Simulation summary

LDA predicts that a (010) slab of Mg<sub>2</sub>Pd<sub>3</sub>As<sub>2</sub> (space group C2/m, no. 12) (film 9.2 angstroms in thickness) has a work function of 4.69 eV.
LDA predicts that a (100) slab of ZrIr<sub>2</sub>In (space group I4/mmm, no. 139) (film 8.6 angstroms in thickness) has a work function of 4.45 eV.